Simulation summary

PBEsol predicts that WMoSi4 (P4/nmm) has a B0 of 226 GPa. PET-OMat-S (machine-learned potential) predicts that La4S2TeSeH4 (C2/m) has a B0 of 69 GPa. SevenNet-0 (machine-learned potential) gives CaSc2ZrO6 (R-3) a B0 of 91 GPa. PBEsol gives Ag2CdGeS2Se2 (Fmm2) a B0 of 61 GPa. PBEsol predicts that Cs2KRhCl6 (Fm-3m) has a B0 of 21 GPa. PBEsol predicts that MnFeAl3 (Cmcm) has a B0 of 156 GPa. PBEsol gives GaAl4N2P3 (I-4m2) a B0 of 114 GPa. PET-MAD-S 1.6 (machine-learned potential) gives LaCuGa2Al4 (P4/mmm) a B0 of 82 GPa.